Y2SiGeO7 in Cm by DFT (PBEsol) → orientationally averaged effective hole mass (harmonic average) 2.857 m0
WMo2ReS8 in P3m1, (0001) in-plane biaxial strain of +1% by optB88-vdW → net spin moment 0.04 μB/atom